At the r2SCAN level, Tb$_4$Na$_5$Si$_4$O$_{16}$F [I$\bar{4}$, No. 82] shows a maximum polar LO phonon wavenumber of 1038 1/cm. According to r²SCAN and r²SCAN+rVV10, Ba$_3$SeS$_2$ [P$\bar{3}$m1, No. 164] has a maximum polar LO phonon wavenumber of 247 1/cm. According to r2SCAN, K$_4$SiO$_4$ [P2$_1$/c, No. 14] has a maximum polar LO phonon wavenumber of 919 1/cm. According to r2SCAN, KB$_3$SeO$_7$ [P2$_1$/c, No. 14] has a maximum polar LO phonon wavenumber of 1538 1/cm. At the PBEsol+U level, Cu$_3$GeO$_4$ [Pmn2$_1$, No. 31] shows a maximum polar LO phonon wavenumber of 742 1/cm. According to r2SCAN, Nd$_5$O$_{10}$Te$_2$Cl$_3$ [C2/m, No. 12] has a maximum polar LO phonon wavenumber of 880 1/cm. At the r2SCAN level, Al$_2$O$_3$ [C2/m, No. 12] shows a maximum polar LO phonon wavenumber of 970 1/cm. At the r2SCAN level, GaCa$_3$As$_3$ [Pnma, No. 62] shows a maximum polar LO phonon wavenumber of 267 1/cm. At the r2SCAN level, SnZnP$_2$ [P$\bar{4}$m2, No. 115] shows a maximum polar LO phonon wavenumber of 352 1/cm. At the r²SCAN and r²SCAN+rVV10 level, CaYBiSe4 [P2/m] shows a maximum polar LO phonon wavenumber of 245 1/cm. According to r²SCAN and r²SCAN+rVV10, MgSr$_2$As$_2$ [Cmc2$_1$, No. 36] has a maximum polar LO phonon wavenumber of 308 1/cm. At the r2SCAN level, Er$_2$SiO$_4$Se [Pbcm, No. 57] shows a maximum polar LO phonon wavenumber of 1007 1/cm. According to r²SCAN+U and HSE06, Cr$_3$AgO$_8$ [C2/m, No. 12] has a maximum polar LO phonon wavenumber of 1007 1/cm. According to r2SCAN, SnYF$_7$ [P2$_1$/c, No. 14] has a maximum polar LO phonon wavenumber of 652 1/cm. According to r2SCAN, Zr$_2$N$_2$Se [P6$_3$/mmc, No. 194] has a maximum polar LO phonon wavenumber of 658 1/cm. According to r2SCAN, AgLa$_5$S$_8$ [I$\bar{4}$, No. 82] has a maximum polar LO phonon wavenumber of 300 1/cm. At the r2SCAN level, AlGa$_3$N$_4$ [Pm, No. 6] shows a maximum polar LO phonon wavenumber of 798 1/cm. At the r²SCAN+U and HSE06 level, β-UNiO$_4$ shows a maximum polar LO phonon wavenumber of 781 1/cm. At the r2SCAN level, BaSi7P10 [P1] shows a maximum polar LO phonon wavenumber of 535 1/cm. According to r2SCAN, MoTe$_2$O$_7$ [P2$_1$/c, No. 14] has a maximum polar LO phonon wavenumber of 950 1/cm. According to r²SCAN and r²SCAN+rVV10, MoW$_2$Se$_4$S$_2$ [P3m1, No. 156] has a maximum polar LO phonon wavenumber of 426 1/cm. At the r2SCAN level, BaAg2GeS4 [I-42m] (remark: has imaginary modes) shows a maximum polar LO phonon wavenumber of 409 1/cm. According to r2SCAN, PdP$_2$ [C2/c, No. 15] has a maximum polar LO phonon wavenumber of 436 1/cm. According to r²SCAN and r²SCAN+rVV10, LaYIn2Se4 [P2/m] has a maximum polar LO phonon wavenumber of 209 1/cm. According to r²SCAN and r²SCAN+rVV10, CuAuAl2Te4 [I-4] has a maximum polar LO phonon wavenumber of 329 1/cm. At the r²SCAN+U level, CoLaTeO$_6$ [P312, No. 149] shows a maximum polar LO phonon wavenumber of 731 1/cm. According to r2SCAN, AlInBa$_2$O$_5$ [Imma, No. 74] has a maximum polar LO phonon wavenumber of 843 1/cm. According to r²SCAN and r²SCAN+rVV10, Hg2AsCl2 [C2/m] has a maximum polar LO phonon wavenumber of 288 1/cm. According to r²SCAN and r²SCAN+rVV10, SnN2Se2 [C2/m] has a maximum polar LO phonon wavenumber of 263 1/cm. At the r2SCAN level, BaSeO$_3$ [Pnma, No. 62] shows a maximum polar LO phonon wavenumber of 812 1/cm. According to r2SCAN, KNO$_2$ [Cm, No. 8] has a maximum polar LO phonon wavenumber of 1361 1/cm. At the r²SCAN and r²SCAN+rVV10 level, Ge$_4$SeS$_3$ [P$\bar{1}$, No. 2] shows a maximum polar LO phonon wavenumber of 325 1/cm.